{"formula": "second saddle point along the path for aqueous-phase Si–N cleavage by HF2⁻ in a Si(OH)3–NHSiH3 cluster representing silicon nitride", "case": "no further explicit waters, etchant at 1 mol/L, associative path; at this point: H transfer", "xc": "B3LYP-D4/C-PCM", "internuclear distance of the scissile Si–N bond to the leaving group [Å]": 1.847, "abs(ν_imag) [cm⁻¹]": 95}